First-principles data

Ba2Fe3O8 [P-1]
functional: r²SCAN+U
shear elastic modulus: 37.7 GPa
Young's modulus E: 99.3 GPa
Poisson's ratio ν: 0.32
density: 5.18 g cm⁻³
bulk modulus (K): 87.2 GPa
universal anisotropy index A^U: 1.5

NaMg2TcN4 [Pmn21]
functional: DFT-r2SCAN
shear elastic modulus: 45.1 GPa
Young's modulus E: 118 GPa
Poisson's ratio ν: 0.30
density: 3.46 g cm⁻³
bulk modulus (K): 97.3 GPa
universal anisotropy index A^U: 0.37

Ca2MgZn3Al4 [P-4m2]
functional: DFT-r2SCAN
shear elastic modulus: 33.3 GPa
Young's modulus E: 84.2 GPa
Poisson's ratio ν: 0.26
density: 3.37 g cm⁻³
bulk modulus (K): 59.6 GPa
universal anisotropy index A^U: 0.99

ZnIn2Bi [P4/mmm]
functional: r²SCAN+rVV10
shear elastic modulus: 9.0 GPa
Young's modulus E: 25.6 GPa
Poisson's ratio ν: 0.42
density: 8.54 g cm⁻³
bulk modulus (K): 50.5 GPa
universal anisotropy index A^U: 4.1

AuSn2SeS3 [R-3m]
functional: r²SCAN+rVV10
shear elastic modulus: 15.5 GPa
Young's modulus E: 41.9 GPa
Poisson's ratio ν: 0.35
density: 5.75 g cm⁻³
bulk modulus (K): 39.8 GPa
universal anisotropy index A^U: 3.4

Y8CN3 [R-3m]
functional: r²SCAN+rVV10
shear elastic modulus: 27.8 GPa
Young's modulus E: 74.5 GPa
Poisson's ratio ν: 0.34
density: 4.95 g cm⁻³
bulk modulus (K): 77.3 GPa
universal anisotropy index A^U: 14

VPt6Al [P4/mmm]
functional: DFT-r2SCAN
shear elastic modulus: 102 GPa
Young's modulus E: 269 GPa
Poisson's ratio ν: 0.32
density: 17.6 g cm⁻³
bulk modulus (K): 252 GPa
universal anisotropy index A^U: 0.19

CuCo(PO4)2 [P21/m]
functional: r²SCAN+U
shear elastic modulus: 35.9 GPa
Young's modulus E: 87.9 GPa
Poisson's ratio ν: 0.22
density: 3.64 g cm⁻³
bulk modulus (K): 43.8 GPa
universal anisotropy index A^U: 5.2

SbP2O7 [P2_1/c]
functional: DFT-r2SCAN
shear elastic modulus: 35.8 GPa
Young's modulus E: 86.3 GPa
Poisson's ratio ν: 0.20
density: 3.69 g cm⁻³
bulk modulus (K): 47.6 GPa
universal anisotropy index A^U: 0.59

CoTa2Se6 [P-1]
functional: r²SCAN+rVV10
shear elastic modulus: 20.9 GPa
Young's modulus E: 53.4 GPa
Poisson's ratio ν: 0.28
density: 7.52 g cm⁻³
bulk modulus (K): 30.6 GPa
universal anisotropy index A^U: 5.6

Ti6C2O [P4_2/mnm]
functional: DFT-r2SCAN
shear elastic modulus: 120 GPa
Young's modulus E: 300 GPa
Poisson's ratio ν: 0.24
density: 4.73 g cm⁻³
bulk modulus (K): 195 GPa
universal anisotropy index A^U: 0.34

Ba2VSi2O8 [P4bm]
functional: r²SCAN+U
shear elastic modulus: 44.2 GPa
Young's modulus E: 114 GPa
Poisson's ratio ν: 0.29
density: 4.47 g cm⁻³
bulk modulus (K): 83.1 GPa
universal anisotropy index A^U: 0.81

La3GaO [C2/m]
functional: r²SCAN+rVV10
shear elastic modulus: 22.0 GPa
Young's modulus E: 55.2 GPa
Poisson's ratio ν: 0.25
density: 5.75 g cm⁻³
bulk modulus (K): 34.9 GPa
universal anisotropy index A^U: 0.90

MgZn2Ga2 [I4/mmm]
functional: DFT-r2SCAN
shear elastic modulus: 35.5 GPa
Young's modulus E: 91.1 GPa
Poisson's ratio ν: 0.28
density: 5.65 g cm⁻³
bulk modulus (K): 69.5 GPa
universal anisotropy index A^U: 0.95

B2 GdAg
functional: DFT-r2SCAN
shear elastic modulus: 28.0 GPa
Young's modulus E: 73.9 GPa
Poisson's ratio ν: 0.32
density: 8.99 g cm⁻³
bulk modulus (K): 68.1 GPa
universal anisotropy index A^U: 0.26

BaSrCuS3 [Cmcm]
functional: r²SCAN+rVV10
shear elastic modulus: 14.9 GPa
Young's modulus E: 39.2 GPa
Poisson's ratio ν: 0.32
density: 4.24 g cm⁻³
bulk modulus (K): 34.5 GPa
universal anisotropy index A^U: 6.3

C14H8Mn2N12W [P-1]
functional: r²SCAN+rVV10
shear elastic modulus: 11.2 GPa
Young's modulus E: 28.6 GPa
Poisson's ratio ν: 0.27
density: 2.22 g cm⁻³
bulk modulus (K): 19.9 GPa
universal anisotropy index A^U: 1.7

NdAuAs2 [Pnma]
functional: DFT-r2SCAN
shear elastic modulus: 39.4 GPa
Young's modulus E: 100 GPa
Poisson's ratio ν: 0.27
density: 9.29 g cm⁻³
bulk modulus (K): 69.2 GPa
universal anisotropy index A^U: 0.43

C11H12ClNO4 [P-1]
functional: r²SCAN+rVV10
shear elastic modulus: 6.2 GPa
Young's modulus E: 16.7 GPa
Poisson's ratio ν: 0.34
density: 1.59 g cm⁻³
bulk modulus (K): 15.6 GPa
universal anisotropy index A^U: 5.7

Y2PdAgGa4 [Amm2]
functional: DFT-r2SCAN
shear elastic modulus: 57.6 GPa
Young's modulus E: 144 GPa
Poisson's ratio ν: 0.25
density: 7.43 g cm⁻³
bulk modulus (K): 97.1 GPa
universal anisotropy index A^U: 0.29

alpha-Li2ZnGeS4
functional: DFT-r2SCAN
shear elastic modulus: 21.9 GPa
Young's modulus E: 56.5 GPa
Poisson's ratio ν: 0.29
density: 2.90 g cm⁻³
bulk modulus (K): 45.4 GPa
universal anisotropy index A^U: 0.24
expt.: Li2ZnGeS4 (α, orthorhombic): density 2.922 g/cm³ (X-ray density)

Mo2FeCo3 [P63/mmc]
functional: DFT-r2SCAN
shear elastic modulus: 97.6 GPa
Young's modulus E: 255 GPa
Poisson's ratio ν: 0.31
density: 9.45 g cm⁻³
bulk modulus (K): 222 GPa
universal anisotropy index A^U: 0.10

Y3RhSn3 [C2/m]
functional: DFT-r2SCAN
shear elastic modulus: 39.2 GPa
Young's modulus E: 101 GPa
Poisson's ratio ν: 0.29
density: 6.88 g cm⁻³
bulk modulus (K): 82.2 GPa
universal anisotropy index A^U: 0.33

Li13P4N10Cl3 [Fm-3m]
functional: DFT-r2SCAN
shear elastic modulus: 41.2 GPa
Young's modulus E: 104 GPa
Poisson's ratio ν: 0.26
density: 2.30 g cm⁻³
bulk modulus (K): 72.6 GPa
universal anisotropy index A^U: 1.9

Y4InC2Bi [P-6m2]
functional: DFT-r2SCAN
shear elastic modulus: 47.4 GPa
Young's modulus E: 118 GPa
Poisson's ratio ν: 0.25
density: 6.38 g cm⁻³
bulk modulus (K): 79.3 GPa
universal anisotropy index A^U: 0.07

Sc2ZrS3 [P6_3/mmc]
functional: DFT-r2SCAN
shear elastic modulus: 65.0 GPa
Young's modulus E: 164 GPa
Poisson's ratio ν: 0.26
density: 4.33 g cm⁻³
bulk modulus (K): 116 GPa
universal anisotropy index A^U: 0.26

LaY2ScSe6 [R3]
functional: r²SCAN+rVV10
shear elastic modulus: 21.0 GPa
Young's modulus E: 56.7 GPa
Poisson's ratio ν: 0.35
density: 4.87 g cm⁻³
bulk modulus (K): 61.9 GPa
universal anisotropy index A^U: 0.37

Nb4GeC2As [P-6m2]
functional: DFT-r2SCAN
shear elastic modulus: 116 GPa
Young's modulus E: 294 GPa
Poisson's ratio ν: 0.27
density: 7.85 g cm⁻³
bulk modulus (K): 210 GPa
universal anisotropy index A^U: 0.67

Cs2PoF6 [P-3m1]
functional: DFT-r2SCAN
shear elastic modulus: 11.4 GPa
Young's modulus E: 29.5 GPa
Poisson's ratio ν: 0.29
density: 5.26 g cm⁻³
bulk modulus (K): 23.2 GPa
universal anisotropy index A^U: 0.28

KNaLaTaO5 [P4/nmm]
functional: DFT-r2SCAN
shear elastic modulus: 38.6 GPa
Young's modulus E: 99.7 GPa
Poisson's ratio ν: 0.29
density: 5.51 g cm⁻³
bulk modulus (K): 78.2 GPa
universal anisotropy index A^U: 0.62

Ti4Mo3Ni [Pmmm]
functional: DFT-r2SCAN
shear elastic modulus: 42.0 GPa
Young's modulus E: 117 GPa
Poisson's ratio ν: 0.39
density: 7.39 g cm⁻³
bulk modulus (K): 177 GPa
universal anisotropy index A^U: 0.63

ZnSnTeO6 [P-31c]
functional: DFT-r2SCAN
shear elastic modulus: 56.0 GPa
Young's modulus E: 148 GPa
Poisson's ratio ν: 0.32
density: 6.45 g cm⁻³
bulk modulus (K): 131 GPa
universal anisotropy index A^U: 1.2